First-principles data

## Sn2S3Te [Pmc21, No. 26], 2D slab, 1 layer
MACE-MPA-0 (machine-learned potential) results
remark: doubtful: it includes the strain energy of another functional's geometry
formation energy: -0.28 eV atom⁻¹

## BeBaPH [P3m1, No. 156]
rVV10+SOC results
formation energy: -0.72 eV atom⁻¹